Calculated properties

[GGA-PBEsol] Ti3NbC3N [Amm2]: room-temperature resistivity = 16.3 uOhm cm
[r²SCAN] tetragonal Sc2MgSi2 [P4/mbm]: room-temperature resistivity = 29.3 uOhm cm
[r²SCAN] orthorhombic VW3CN3 [Pmm2]: room-temperature resistivity = 20.6 uOhm cm
[r²SCAN] tetragonal CaMgAu2Ga [I-4m2]: room-temperature resistivity = 16.5 uOhm cm
[r²SCAN] tetragonal Nb3Mo2 [I4/mmm]: room-temperature resistivity = 6.6 uOhm cm
[r²SCAN] HfCuGa2 [P4/mmm]: room-temperature resistivity = 14.3 uOhm cm
[GGA-PBEsol] tetragonal CaZnAgSi2 [I-4m2]: room-temperature resistivity = 11.5 uOhm cm
[r²SCAN] Zr6AuSn [Pm-3]: room-temperature resistivity = 39.6 uOhm cm
[GGA-PBEsol] Ti4CN3 [P2/m]: room-temperature resistivity = 24.8 uOhm cm
[r²SCAN] cubic Ca3InO [Pm-3m], under an applied pressure of 2 GPa: room-temperature resistivity = 37.3 uOhm cm
[GGA-PBEsol] rhombohedral Sc4Ir2Cu [R-3m]: room-temperature resistivity = 21.3 uOhm cm
[r²SCAN] trigonal Sc2Ti3N4 [P-3m1], keeping the Sc2Hf3N4 lattice: room-temperature resistivity = 73.6 uOhm cm
[GGA-PBEsol] tetragonal Ti2WPd [P4/mmm]: room-temperature resistivity = 18.0 uOhm cm
[r²SCAN] trigonal MgYPt2Si2 [P-3m1]: room-temperature resistivity = 20.9 uOhm cm
[r²SCAN] tetragonal ZrTi2VGe2 [P4mm]: room-temperature resistivity = 51.8 uOhm cm
[r²SCAN] tetragonal TaRh2Ru [P4/mmm], keeping the TaRh2Ni lattice: room-temperature resistivity = 9.6 uOhm cm